Within r²SCAN, an O vacancy in the interface region of SiO2 on Si(001), model 3 (0.1 Å into the amorphous SiO2 from interface 1, total charge +1, reaction: Si-H-Si → Si-Si + H on a nearby anion) (remark: one path at one site in one model; more than one step, with one saddle converged; only H's modes are counted; not checked against measurements) is found to have a ZPE(TS) − ZPE(initial state), H isotope of -0.100 eV, a ZPE correction to Ea,fwd with D in place of H of -0.070 eV, a zero-point shift of the backward barrier, protium of -0.181 eV, a ZPE correction to the reverse activation energy (D) of -0.128 eV, a ΔZPE of reaction for H of 0.081 eV and a zero-point energy contribution to ΔE of reaction, with deuterium of 0.058 eV.